Calculated properties

Mg4AuSn in I422, tetragonal / rMGGAC / density of states within about 0.2 eV of the Fermi energy: 0.380 states/eV per atom
Au2AgGa in P4/mmm, tetragonal, on the lattice of Pd2AgGa / hybrid DFT (HSE06) / density of states within about 0.2 eV of the Fermi energy: 0.222 states/eV per atom / ⟨v_F⟩: 12.86 10⁵ m/s